Calculated properties

formula  system  method  remark  ΔEB(Al 2p3/2) relative to the substrate line [eV]
clean α-Al₂O₃(1-102)  surface Al atom (bonded to 5 O, and to Br of the adsorbate; 0.1 Å below the adsorbate-free surface's top heavy atom) beside reacted HBr (split into Br (on Al) and H (on O)), adsorbed at an areal density of 0.82/nm²  PBEsol ΔSCF on r2SCAN+rVV10 geometries  its lab check passed, but had no case like this; other products may be lower  0.04